Relaxed structures from a DFT study of the reaction Rh(CH2CHCHCH2)(Cp)* + O* → Rh(CH2CHCHCH2)* + cyclo[CH(O)CHCHCHCH]* on Rh(211) precovered with 7.9 O per nm²

They can include metastable forms and reference structures, such as a clean host or a free molecule. Learned potentials proposed many of the starting structures, and made any amorphous part.

A slab (O14Rh120), relaxed in rev-vdW-DF2 with the first 60 atoms held:
134
Lattice="13.4753 0 0 -2.6951 13.2031 0 0 0 27.5" pbc="T T F"
Rh 6.738 0 6
Rh -0.27 1.32 6
Rh 6.199 2.641 6
Rh -0.808 3.961 6
Rh 5.66 5.281 6
Rh -1.347 6.601 6
Rh 5.121 7.922 6
Rh -1.887 9.242 6
Rh 4.582 10.562 6
Rh -2.426 11.883 6
Rh 2.156 0.44 6.778
Rh 8.624 1.76 6.778
Rh 1.617 3.081 6.778
Rh 8.085 4.401 6.778
Rh 1.078 5.721 6.778
Rh 7.546 7.042 6.778
Rh 0.539 8.362 6.778
Rh 7.007 9.682 6.778
Rh 0 11.002 6.778
Rh 6.468 12.323 6.778
Rh 11.05 0.88 7.556
Rh 4.043 2.2 7.556
Rh 10.511 3.521 7.556
Rh 3.504 4.841 7.556
Rh 9.972 6.161 7.556
Rh 2.965 7.482 7.556
Rh 9.433 8.802 7.556
Rh 2.426 10.122 7.556
Rh 8.894 11.443 7.556
Rh 1.887 12.763 7.556
Rh 0 0 8.334
Rh 6.468 1.32 8.334
Rh -0.539 2.641 8.334
Rh 5.929 3.961 8.334
Rh -1.078 5.281 8.334
Rh 5.39 6.601 8.334
Rh -1.617 7.922 8.334
Rh 4.851 9.242 8.334
Rh -2.156 10.562 8.334
Rh 4.312 11.883 8.334
Rh 8.894 0.44 9.112
Rh 1.887 1.76 9.112
Rh 8.355 3.081 9.112
Rh 1.347 4.401 9.112
Rh 7.816 5.721 9.112
Rh 0.808 7.042 9.112
Rh 7.277 8.362 9.112
Rh 0.27 9.682 9.112
Rh 6.738 11.002 9.112
Rh -0.269 12.323 9.112
Rh 4.312 0.88 9.89
Rh 10.78 2.2 9.89
Rh 3.773 3.521 9.89
Rh 10.241 4.841 9.89
Rh 3.234 6.161 9.89
Rh 9.702 7.482 9.89
Rh 2.695 8.802 9.89
Rh 9.163 10.122 9.89
Rh 2.156 11.443 9.89
Rh 8.624 12.763 9.89
Rh 13.183 1.359 10.645
Rh 12.108 6.639 10.646
Rh 5.108 7.89 10.646
Rh 4.575 10.524 10.649
Rh 4.031 13.173 10.63
Rh 6.192 2.609 10.665
Rh 12.645 4.007 10.663
Rh 5.644 5.244 10.677
Rh 11.573 9.291 10.652
Rh 11.021 11.921 10.678
Rh 2.117 0.485 11.435
Rh 8.597 1.721 11.415
Rh 1.61 3.111 11.414
Rh 8.052 4.362 11.431
Rh 7.528 7.005 11.368
Rh 0.53 8.395 11.365
Rh 6.975 9.629 11.409
Rh 6.469 12.295 11.381
Rh 1.03 5.746 11.455
Rh -0.05 11.037 11.474
Rh 10.503 3.515 12.146
Rh 8.868 11.409 12.14
Rh 11.051 0.862 12.181
Rh 4.031 2.2 12.188
Rh 3.481 4.849 12.17
Rh 9.944 6.133 12.151
Rh 2.942 7.496 12.176
Rh 9.424 8.758 12.163
Rh 2.417 10.158 12.162
Rh 1.874 12.768 12.162
Rh 6.523 1.167 13.024
Rh 12.881 2.795 12.984
Rh 5.391 6.456 13.023
Rh -1.623 8.109 12.973
Rh 4.403 11.775 12.959
Rh 0.019 0.201 13.055
Rh 5.986 3.816 13.104
Rh 12.316 5.46 13.112
Rh 4.857 9.146 13.061
Rh 11.271 10.784 13.182
Rh 8.958 0.282 13.691
Rh 8.4 2.953 13.713
Rh 7.865 5.607 13.75
Rh 0.789 7.216 13.737
Rh 7.314 8.268 13.744
Rh 6.767 10.893 13.689
Rh 1.28 4.649 13.838
Rh 0.211 9.877 13.821
Rh -0.27 12.515 13.759
Rh 1.913 1.925 13.877
Rh 9.85 7.363 14.444
Rh 9.082 9.876 14.463
Rh 8.712 12.46 14.516
Rh 10.914 1.936 14.63
O 0.446 3.048 14.623
Rh 2.672 9.134 14.602
Rh 2.436 11.766 14.634
Rh 3.752 4.033 14.734
Rh 10.246 4.581 14.658
Rh 3.309 6.619 14.674
O 6.556 6.715 14.675
O -0.584 8.276 14.675
O 6.101 0.338 14.802
O 12.488 0.836 14.873
Rh 4.51 1.481 14.883
O 11.368 6.089 14.862
O 4.357 8.266 14.861
O 10.376 11.236 14.944
O 5.54 3.269 14.965
O 0.891 12.948 15.257
O 9.431 2.976 15.403
O 1.381 10.287 15.384
O 2.337 5.145 15.452
O 2.924 2.349 15.565
